First-principles data

According to PBEsol on rescaled r²SCAN geometries, an unsupported (110) film with a thickness of 1.17 nm, made of niobium (space group Im-3m, cubic) (slab of 5 atomic layers, ordered N adlayer (6.4 atoms/nm²) on the top surface, 300 K, transport along [001]) (remark: not checked against measurements; functionals differ widely on its moments) has a ballistic conductance per unit width G/W of 19.8 G₀/nm, a Sharvin conductance per unit area of 1.32 ×10¹⁵ S/m², a specific ballistic conductance (G/A) divided by its bulk value of 0.670, a bulk-normalized conductivity (CRTA, same τ as bulk) of 0.520 and a ballistic conductance ratio G/G_clean (same crystallographic direction) of 0.796.
At the PBEsol + non-self-consistent spin-orbit coupling on rescaled r²SCAN geometries level, a free-standing 1.94 nm thick (001) film of Al3Zr (space group I4/mmm) (D023 structure, 13 atomic layers, both faces Al-terminated and cut 2.14 Å above the next Al/Zr layer, 300 K, current along [110]) (remark: not checked against measurements) shows a Sharvin conductance per unit width with EF shifted by -0.2 eV of 9.90 G₀/nm, a Sharvin conductance per unit width with EF shifted by -0.1 eV of 11.6 G₀/nm, a Sharvin conductance per unit width with EF shifted by +0.1 eV of 13.5 G₀/nm and a Sharvin conductance per unit width with EF shifted by +0.2 eV of 13.4 G₀/nm.
At the PBEsol + non-self-consistent spin-orbit coupling on rescaled r²SCAN geometries level, a free-standing 0.57 nm thick (001) film of TaP (space group I41md) (4 atomic layers, unlike faces with the top one Ta-terminated, with 9 N atoms/nm² adsorbed in an ordered layer on the top face, 300 K, current along the more conductive in-plane <100> axis) (remark: not checked against measurements) shows a ballistic conductance per unit width G/W of 6.27 G₀/nm, a Sharvin conductance per unit area of 0.857 ×10¹⁵ S/m², a specific ballistic conductance (G/A) divided by its bulk value of 24.0 and a bulk-normalized conductivity (CRTA, same τ as bulk) of 21.0.
According to PBEsol on rescaled r²SCAN geometries, an unsupported (111) film with a thickness of 3.03 nm, made of AlOs (space group Pm-3m, cubic) (35 atomic layers, Al-terminated on both sides, T = 300 K, transport along [1-21]) (remark: not checked against measurements) has a ballistic conductance per unit width G/W of 33.9 G₀/nm, a Sharvin conductance per unit area of 0.868 ×10¹⁵ S/m², a specific ballistic conductance (G/A) divided by its bulk value of 0.629 and a bulk-normalized conductivity (CRTA, same τ as bulk) of 0.398.
At the RPBE on rescaled r²SCAN geometries level, an unsupported (100) film with a thickness of 1.23 nm, made of dinickel silicide (space group Pnma, orthorhombic) (30-layer slab, Ni-terminated on both sides, outermost Ni–Ni interlayer spacing 0.63 Å before relaxation, transport along [001] at 300 K) (remark: not checked against measurements) shows a ballistic conductance per unit width G/W of 5.68 G₀/nm, a Sharvin conductance per unit area of 0.350 ×10¹⁵ S/m², a specific ballistic conductance (G/A) divided by its bulk value of 0.594 and a bulk-normalized conductivity (CRTA, same τ as bulk) of 0.365.
According to RPBE on rescaled r²SCAN geometries, an unsupported (10-11) film with a thickness of 2.95 nm, made of rhenium (space group P63/mmc, hexagonal) (conduction along [11-2-3] at 300 K, 28 layers of atoms, each face ending in Re and cut 0.35 Å above the layer beneath) (remark: not checked against measurements) has a ballistic conductance per unit width G/W of 25.8 G₀/nm, a Sharvin conductance per unit area of 0.673 ×10¹⁵ S/m², a specific ballistic conductance (G/A) divided by its bulk value of 0.488 and a bulk-normalized conductivity (CRTA, same τ as bulk) of 0.264.
At the RPBE on rescaled PBEsol geometries level, an unsupported (0001) film with a thickness of 0.79 nm, made of cobalt (space group P63/mmc, hexagonal) (slab of 4 atomic layers, ordered Cl adlayer (9.6 atoms/nm²) on the top surface, 300 K, transport along [11-20]) (remark: not checked against measurements; a lower magnetic state may have been missed; the adsorbed atoms are so close that they probably repel and overlap) shows a ballistic conductance per unit width G/W of 9.11 G₀/nm, a Sharvin conductance per unit area of 0.869 ×10¹⁵ S/m², a specific ballistic conductance (G/A) divided by its bulk value of 0.816, a bulk-normalized conductivity (CRTA, same τ as bulk) of 0.733, a G↑/(G↑ + G↓) in the ballistic limit (↑ = majority spin) of 50 % and a ballistic conductance ratio G/G_clean (same crystallographic direction) of 0.779.
At the RPBE on rescaled r²SCAN geometries level, an unsupported (100) film with a thickness of 0.22 nm, made of tantalum carbide (space group Fm-3m, cubic) (1 monolayer, 300 K, transport along [011]) (remark: not checked against measurements) shows a Sharvin conductance per unit width with EF shifted by -0.2 eV of 2.08 G₀/nm, a Sharvin conductance per unit width with EF shifted by -0.1 eV of 1.89 G₀/nm, a Sharvin conductance per unit width with EF shifted by +0.1 eV of 1.74 G₀/nm and a Sharvin conductance per unit width with EF shifted by +0.2 eV of 1.84 G₀/nm.
According to PBEsol + non-self-consistent spin-orbit coupling on rescaled r²SCAN geometries, an unsupported (001) film with a thickness of 2.95 nm, made of niobium arsenide (space group I41md, tetragonal) (20-atomic-layer asymmetric slab, ordered F adsorption on the Nb-terminated top side at 8.3 × 10¹⁴ atoms/cm², 300 K, conduction along the high-conductance in-plane <100> axis) (remark: not checked against measurements) has a Sharvin conductance per unit width with EF shifted by -0.2 eV of 14.1 G₀/nm, a Sharvin conductance per unit width with EF shifted by -0.1 eV of 12.0 G₀/nm, a Sharvin conductance per unit width with EF shifted by +0.1 eV of 6.10 G₀/nm and a Sharvin conductance per unit width with EF shifted by +0.2 eV of 6.19 G₀/nm.
At the DFT (r2SCAN) level, an unsupported (100) film with a thickness of 1.32 nm, made of tantalum nitride (space group Fm-3m, cubic) (6 atomic layers thick, [001] transport direction, T = 300 K) (remark: not checked against measurements) shows a Sharvin conductance per unit width with EF shifted by -0.2 eV of 16.2 G₀/nm, a Sharvin conductance per unit width with EF shifted by -0.1 eV of 16.4 G₀/nm, a Sharvin conductance per unit width with EF shifted by +0.1 eV of 16.5 G₀/nm and a Sharvin conductance per unit width with EF shifted by +0.2 eV of 16.6 G₀/nm.
According to RPBE on rescaled r²SCAN geometries, an unsupported (100) film with a thickness of 0.49 nm, made of platinum dialuminide (space group Fm-3m, cubic) (3 atomic layers, Al-terminated on both sides, T = 300 K, transport along [011]) (remark: not checked against measurements) has a Sharvin conductance per unit width with EF shifted by -0.2 eV of 4.90 G₀/nm, a Sharvin conductance per unit width with EF shifted by -0.1 eV of 4.91 G₀/nm, a Sharvin conductance per unit width with EF shifted by +0.1 eV of 4.72 G₀/nm and a Sharvin conductance per unit width with EF shifted by +0.2 eV of 4.60 G₀/nm.
At the PBEsol + non-self-consistent spin-orbit coupling on rescaled r²SCAN geometries level, an unsupported (101) film with a thickness of 0.45 nm, made of HfAl3 (space group I4/mmm, tetragonal) (Al3Ti-type (D022), 5 atomic planes, Al termination on both sides, truncated 0.90 Å above the next Al layer, 300 K, transport direction [1-1-1]) (remark: not checked against measurements) shows a Sharvin conductance per unit width with EF shifted by -0.2 eV of 2.89 G₀/nm, a Sharvin conductance per unit width with EF shifted by -0.1 eV of 2.95 G₀/nm, a Sharvin conductance per unit width with EF shifted by +0.1 eV of 5.21 G₀/nm and a Sharvin conductance per unit width with EF shifted by +0.2 eV of 5.55 G₀/nm.
According to DFT (r2SCAN), a free-standing 0.9 nm thick (100) film of HfN (space group Fm-3m) (4 atomic layers, 300 K, current along [011]) (remark: not checked against measurements) has a ballistic conductance per unit width G/W of 13.0 G₀/nm, a Sharvin conductance per unit area of 1.12 ×10¹⁵ S/m², a specific ballistic conductance (G/A) divided by its bulk value of 0.967 and a bulk-normalized conductivity (CRTA, same τ as bulk) of 0.727.
At the PBEsol + non-self-consistent spin-orbit coupling on rescaled r²SCAN geometries level, a free-standing 2.96 nm thick (111) film of Ta (space group Im-3m) (31 atomic layers, 300 K, current along [10-1]) (remark: not checked against measurements; functionals differ widely on its moments) shows a ballistic conductance per unit width G/W of 29.5 G₀/nm, a Sharvin conductance per unit area of 0.778 ×10¹⁵ S/m², a specific ballistic conductance (G/A) divided by its bulk value of 0.431 and a bulk-normalized conductivity (CRTA, same τ as bulk) of 0.202.
At the RPBE on rescaled r²SCAN geometries level, an unsupported (0001) film with a thickness of 1.47 nm, made of ditantalum nitride (space group P-3m1, trigonal) (slab of 9 atomic planes cleaved to leave Ta 1.26 Å above the underlying N plane on each face, conduction along [1-100] at 300 K) (remark: not checked against measurements) shows a Sharvin conductance per unit width with EF shifted by -0.2 eV of 10.5 G₀/nm, a Sharvin conductance per unit width with EF shifted by -0.1 eV of 9.57 G₀/nm, a Sharvin conductance per unit width with EF shifted by +0.1 eV of 9.21 G₀/nm and a Sharvin conductance per unit width with EF shifted by +0.2 eV of 11.0 G₀/nm.